| Crystal | Space group | Case | Functional | Remark | Result |
|---|---|---|---|---|---|
| O3-NaO2Sc | - | hafnium dopant on a scandium site (Hf_{Sc}), 1 in 7 | PBEsol | doubtful | mean dopant–neighbour distance over the 6 closest atoms 2.110 angstrom |
| rutile O2Ru | - | bismuth dopant on a ruthenium site (Bi_{Ru}), 25% Bi | r²SCAN | doubtful | mean dopant–neighbour distance over the 6 closest atoms 2.180 angstrom |
| CaGe2 | #164 | titanium dopant on a calcium site (Ti_{Ca}), 1 in 9 | PBE | - | mean dopant–neighbour distance over the 6 closest atoms 2.773 angstrom; atomic volume change ΔΩ/Ω0 -2.019 % |
| Bi2FeO6Ru | #146 | silicon dopant on a bismuth site (Si_{Bi}) (site 2 of 2), 1 in 6 | PBE | not the ground state; doubtful | mean dopant–neighbour distance over the 6 closest atoms 1.880 angstrom; atomic volume change ΔΩ/Ω0 -3.158 % |
| Sn3PbSe4 | Pm-3m | Al substituting for Pb, 1 in 4 | r²SCAN | doubtful: the cell's symmetry or starting geometry may have kept it from a lower structure | mean dopant–neighbour distance over the 6 closest atoms 2.762 angstrom |
| Fe4N | #221 | oxygen dopant on a nitrogen site (O_{N}), 25% O | PBEsol | - | mean dopant–neighbour distance over the 6 closest atoms 1.895 angstrom |